Calculations on S in place of one Ta atom 4.2 Å below the Si-terminated TaSi2(10-12) surface (S relaxes off the site) with rev-vdW-DF2 yield a h_S above the clean-surface top atomic plane of -3.25 Å, a S displacement from the ideal lattice site of 1.05 Å, a r(S–nearest Si) of 2.22 Å, a r(S–nearest Ta) of 2.62 Å, a Bader charge on S of -1.19 e and a maximum host-atom displacement Δr_max of 0.61 Å. With LDA on r2SCAN+rVV10 geometries, we obtain for a free-standing (111) film of 5 cation layers cut from polar orthorhombic (Pca21) Hf0.5Zr0.5O2 (polar axis c, Hf and Zr in alternate planes, with 3 H2O taken up on each face per 45 Å² cell) (remark: the same calculation in r2SCAN+rVV10 missed its lab check; includes the effect of the field from its faces' net charge) a mean H2O uptake energy per molecule, relative to the adsorbate-free film (negative if downhill) of -1.682 eV. With scalar-relativistic r2SCAN, we obtain for an isolated pair of neutral Mg and Hf atoms (lowest electronic state found, spin-unrestricted) a number of spin-up minus spin-down electrons with the atoms 1.2 Å apart of 4, a number of spin-up minus spin-down electrons with the atoms 1.4 Å apart of 4, a number of spin-up minus spin-down electrons with the atoms 1.5 Å apart of 0.00, a number of spin-up minus spin-down electrons with the atoms 1.6 Å apart of 0.00, a number of spin-up minus spin-down electrons with the atoms 1.8 Å apart of 4 and a number of spin-up minus spin-down electrons with the atoms 2 Å apart of 4. Calculations on a Ga atom (bonded to 4 O at 1.80 to 1.91 Å) in amorphous InGaZnO4 of low density (5.24 g/cm³) (defect-free, quenched sample 5) with DFT-r2SCAN (remark: such values missed their lab check; a learned potential made the glass) yield a ⁷¹Ga quadrupole coupling constant (C_Q) of 18.2 MHz and a quadrupolar asymmetry parameter ηQ of 0.69. With DFT-r2SCAN, we obtain for a-HfO2/a-In3GaZn2O8 interface with a nearby oxygen vacancy (2.9 Å into the amorphous In3GaZn2O8 from interface 1, total charge +1, reaction: H in the O vacancy → the vacancy + H on a nearby anion) (remark: one path at one site in one model; the products have a lower arrangement; only H's modes are counted; not checked against measurements) a ZPE correction to the forward barrier (H) of -0.047 eV, a forward-barrier shift from zero-point motion with deuterium of -0.034 eV, a zero-point energy correction to the reverse barrier for hydrogen of -0.172 eV, a ΔZPE‡_rev (D) of -0.122 eV, a ΔZPE of reaction for H of 0.125 eV and a ΔE_ZPE (reaction, D) of 0.088 eV. Calculations on NbAu2 (space group No. 191) (grain-boundary-free, perfectly rough surfaces (p = 0), orientationally averaged) with r2SCAN + SOC + a Boltzmann size-effect model (remark: not checked against measurements; its bulk resistivity comes from a calculation that missed its lab check; the phonons aren't converged; the lattice has imaginary phonons at 295 K in one or more functionals) yield a ρ(295 K) of a square wire, w = h = 5 nm of 76.9 μΩ-cm, a ρ(295 K) of a square wire, w = h = 10 nm of 51.0 μΩ-cm, a ρ(295 K) of a square wire, w = h = 20 nm of 37.8 μΩ-cm and a ρ(295 K) of a square wire, w = h = 50 nm of 30.1 μΩ-cm. Calculations on a surface O atom (bonded to Si, and to Ru of the adsorbate; 0.2 Å below the adsorbate-free surface's top heavy atom) beside the adsorbed product of the step O-Ru(C5H5)* + H2 → O-RuH* + CpH (earlier: RuCp2 binds at O-H and loses Cp as CpH) on (101)-oriented α-cristobalite SiO2 with a single-silanol surface concentration of 4.9 × 10¹⁴ cm⁻² (0.61 nm⁻² coverage) with r2SCAN on r2SCAN+rVV10 geometries (remark: the product may have lower forms) yield an atoms-in-molecules (AIM) charge on O in the ground state of -1.40 e and a Bader charge on core-ionised O, counting the hole's positive charge of -0.82 e. Calculations on the reaction Zr(C2H5)2* + 2 F* → Zr vacancy + ZrF2(C2H5)2(g) at a top Zr atom (originally bonded to 6 F) on (-111)-oriented β-ZrF4 surface (1.80 nm^2 surface supercell) with r2SCAN+rVV10 (remark: not checked against measurements) yield an etch product desorption energy of 2.36 eV. With DFT-r2SCAN, we obtain for Cu on Si's site at the C core of the basal 90° Shockley partial in SiC (space group P63mc) (4H polytype, Burgers vector 1/3⟨1-100⟩, line along ⟨11-20⟩, glide plane (0001), core structure: glide set, with the double-period reconstruction, one defect per 12.3 Å of line) (remark: not checked against measurements) an ε(0/-1) − E_VBM,bulk at the core of 0.91 eV, an ε(-1/-2) − E_VBM,bulk at the core of 2.06 eV, a Fermi level above the bulk VBM at which the defect in the bulk changes between charge states +1 and 0 of 0.02 eV, a Fermi level above the bulk VBM at which the defect in the bulk changes between charge states 0 and -1 of 0.97 eV, a Fermi level above the bulk VBM at which the defect in the bulk changes between charge states -1 and -2 of 1.63 eV and a Fermi level above the bulk VBM at which the defect in the bulk changes between charge states -2 and -3 of 2.35 eV. With scalar-relativistic PBE0, we obtain for a single gas-phase pair of neutral Zn and Pb atoms (lowest-lying state found, measured from the free-atom dissociation limit) (remark: not checked against measurements; lacks spin-orbit coupling, which matters here) an interaction potential at an internuclear distance of 1.8 Å of 5.723 eV, an interaction potential at an internuclear distance of 2 Å of 1.922 eV, an interaction potential at an internuclear distance of 2.2 Å of 0.261 eV and an interaction potential at an internuclear distance of 2.4 Å of -0.410 eV. Calculations on bis(ethylcyclopentadienyl)ruthenium adsorbed on a full inhibitor layer of butanal (bound by butanal → C4H7O* + ½ H2; 5.9 per nm²), less one molecule per cell, on bare Mo(110) surface (simulation cell cross-section 1.54 nm²) with optB88-vdW//r2SCAN+rVV10 (remark: not checked against measurements) yield an adsorption energy of the intact molecule, negative when bound of -0.91 eV. With r2SCAN ΔSCF on r2SCAN+rVV10 geometries, we obtain for a Cl atom (in Cl4Nb; bonded to Nb, and to Rh of the surface; one of 3 alike) of reacted NbCl5 (split into Cl4Nb (on Rh) and Cl (on Rh)) on bare Rh(111) (coverage 1.01 per nm²) (remark: not checked against measurements; other products may be lower) a Cl 2p3/2 CLS w.r.t. site-averaged Nb-bound Cl in NbCl5(g) (adsorbate-free surface WF added) of -2.22 eV, an initial-state part of the Cl 2p3/2 shift (relative to Cl bonded to Nb in gaseous NbCl5, the mean over its unlike such atoms, after adding the adsorbate-free surface's work function) of 0.17 eV and a final-state (screening) part of the Cl 2p3/2 shift (relative to Cl bonded to Nb in gaseous NbCl5, the mean over its unlike such atoms, after adding the adsorbate-free surface's work function) of -2.39 eV.